Simulation summary

orthorhombic NbO4Ti (Pmma), (100)-oriented surface, thickness t = 3.9 Å; DFT (LDA); net magnetic moment 0.09 μB/atom